DFT-LDA predicts that Sc2Se3 (space group C2/m) has a computed E_gap of 0.19 eV. Experiment gives Sc2Se3 (Fddd) a band gap of 2.13 eV.
DFT (PBEsol) predicts that Zn2Mg5O7 (space group I4/mmm, No. 139) (at 2.5 GPa) (remark: without LO-TO splitting) has a highest Γ-point phonon frequency of 662 cm^-1.